[TASK] Li3RhO4 (space group Cmmm): largest spin moment on one atom = 1.076 μB